First-principles data

Formula & Symmetry & Method & Remark & Energy of mixing from Sc3Ru2Al and Lu3Ru2Al in the P4/mmm structure [meV/atom] \\
\hline
Lu3Sc3Ru4Al2 & I4/mmm & OFR2 & doubtful: it includes the strain energy of another functional's geometry & 10.55 \\